DFT results

the reaction Mo(PF2)(PF3)3* → Mo(PF3)3* + PF2* on Mo(110) by rev-vdW-DF2 → d(Mo–P) at the transition state for the bond being cleaved 3.77 Å, abs(ν_imag) at the TS, rigid slab 22 cm⁻¹, net charge on the adsorbate at the saddle point (Bader partitioning) -1.42 e, zero-point energy contribution to the forward activation barrier -0.03 eV